First-principles data

Na2SiB3 in R-3m by r²SCAN+rVV10 -> calculated bandgap energy 1.2 eV
HfAuGa in P-6m2 by r2SCAN -> magnetic moment 0.0 μB/atom
Sn3Ta7O20 in Cc, species: O2 by r2SCAN -> reaction energy for O2 evolution 6.11 eV per molecule, weight fraction released as O2 in the first step 2.1 %
half-Heusler TiPtGe in F-43m, He at an interstitial site by r2SCAN -> binding energy E_b of one inserted He atom -1.22 eV, volume change on inserting one He atom 2.8 Å^3, change in total magnetic moment of the cell on adding one He atom 0.00 Bohr magnetons